Within GGA-PBE, a neutral Ta-on-Mo antisite defect (site 1 of 2) in TaMoN2 in #164 (32-atom cell) is found to have a near-Fermi-level density of states (DOS, window half-width ≈ 0.4 eV) of 0.409 states/eV per atom.
Hf4CN3 in #221 was studied in GGA-PBE, where its near-Fermi-level density of states (DOS, window half-width ≈ 0.4 eV) equals 0.275 states/eV per atom.
A Cl-for-N substitution (next to 6 Mo) in ordered W0.25Mo0.75N in #187 (1 in 16) was studied in DFT-LDA, where its near-Fermi-level density of states (DOS, window half-width ≈ 0.4 eV) equals 0.442 states/eV per atom.
Ni3SnPbS2 in #166 was studied in r²SCAN (remark: doubtful), where its near-Fermi-level density of states (DOS, window half-width ≈ 0.4 eV) equals 0.451 states/eV per atom.
Neutral interstitial Ta in TaSi5Ge6 in #115 (24-atom cell) was studied in GFN1-xTB (tight binding), where its near-Fermi-level density of states (DOS, window half-width ≈ 0.4 eV) equals 0.533 states/eV per atom.
Within GGA-PBEsol, a neutral Pt vacancy in L10 PtPd (under -0.5% of biaxial strain in the (001) plane, 32-atom cell) (remark: doubtful) is found to have a near-Fermi-level density of states (DOS, window half-width ≈ 0.4 eV) of 1.507 states/eV per atom.
Within GGA-PBEsol, Cd substituting for Cu in PtCuAl4 in P4/mmm (1 in 4) is found to have a near-Fermi-level density of states (DOS, window half-width ≈ 0.4 eV) of 0.337 states/eV per atom.
A neutral Si vacancy (site 4 of 4) in GeSi4C in P3m1 (24-atom cell) was studied in GGA-PBEsol (remark: doubtful), where its near-Fermi-level density of states (DOS, window half-width ≈ 0.4 eV) equals 0.241 states/eV per atom.
A neutral P vacancy in GaAlNP in #25 (under -0.5% of biaxial strain in the (001) plane ({001} on the underlying tetragonal axes), 32-atom cell) was studied in GGA-PBE (remark: doubtful), where its near-Fermi-level density of states (DOS, window half-width ≈ 0.4 eV) equals 0.149 states/eV per atom.
Within r²SCAN, a neutral W vacancy (next to 4 Co and 4 W) in TaCoW2 in #216 (32-atom cell) (remark: not the ground state) is found to have a near-Fermi-level density of states (DOS, window half-width ≈ 0.4 eV) of 0.549 states/eV per atom, a near-EF spin polarization of 25.40 %, a total spin magnetic moment of the cell of 10.4 μ_B and a maximum site-projected spin moment of 1.610 μ_B.
Within RPBE, HfNbAlC in #187 is found to have a near-Fermi-level density of states (DOS, window half-width ≈ 0.4 eV) of 0.322 states/eV per atom.
HfZrAl in #46 was studied in DFT-LDA, where its near-Fermi-level density of states (DOS, window half-width ≈ 0.4 eV) equals 1.000 states/eV per atom.
Within DFT-LDA, ordered Al0.75In0.25 in #139 is found to have a near-Fermi-level density of states (DOS, window half-width ≈ 0.4 eV) of 0.407 states/eV per atom.
ZrNbC2 in #166 was studied in GGA-PBE, where its near-Fermi-level density of states (DOS, window half-width ≈ 0.4 eV) equals 0.314 states/eV per atom.
A Sb-for-Sn substitution in alpha-SnO (under +0.5% of biaxial strain in the (001) plane, 12.5% Sb) was studied in PBE+D3(BJ), where its near-Fermi-level density of states (DOS, window half-width ≈ 0.4 eV) equals 0.118 states/eV per atom.
A neutral H interstitial in Ru11Rh in Amm2 (36-atom cell) was studied in r²SCAN, where its near-Fermi-level density of states (DOS, window half-width ≈ 0.4 eV) equals 0.767 states/eV per atom.
A Sr-for-Ca substitution in CaZn2Sb2 in #164 (1 in 6) was studied in r²SCAN, where its near-Fermi-level density of states (DOS, window half-width ≈ 0.4 eV) equals 0.035 states/eV per atom.
Pt2Si3C3Sn2 in #156 was studied in vdW-DF-cx, where its near-Fermi-level density of states (DOS, window half-width ≈ 0.4 eV) equals 0.260 states/eV per atom.
Within GGA-PBE, a Ga-for-Ge substitution in PtGe2 in #58 (under +1% of biaxial strain in the (100) plane, 6.25% Ga) is found to have a near-Fermi-level density of states (DOS, window half-width ≈ 0.4 eV) of 0.424 states/eV per atom.
A Ru-for-Co substitution in CoAgCu in #156 (1 in 9) was studied in GGA-PBEsol (remark: not the ground state), where its near-Fermi-level density of states (DOS, window half-width ≈ 0.4 eV) equals 0.860 states/eV per atom, its near-EF spin polarization equals -55.07 %, its total spin magnetic moment of the cell equals 14.32 μ_B and its maximum site-projected spin moment equals 1.738 μ_B.
Within GGA-PBE, an Y-for-Ca substitution in CaMg4Hf in #187 (25% Y) is found to have a near-Fermi-level density of states (DOS, window half-width ≈ 0.4 eV) of 1.008 states/eV per atom.
Within GGA-PBEsol, BaHfNi4Al6 in P6/mmm is found to have a near-Fermi-level density of states (DOS, window half-width ≈ 0.4 eV) of 0.587 states/eV per atom.
Within RPBE, TiIn3O6 in #146 (remark: doubtful) is found to have a near-Fermi-level density of states (DOS, window half-width ≈ 0.4 eV) of 0.287 states/eV per atom and a near-EF spin polarization of 44.45 %.
Within rSCAN, a Cl-for-S substitution in Hf2SSe2Te in #156 (under +1.2% of biaxial strain in the (0001) plane (on the ordered crystal's own axes), 1 in 4) (remark: doubtful) is found to have a near-Fermi-level density of states (DOS, window half-width ≈ 0.4 eV) of 0.237 states/eV per atom.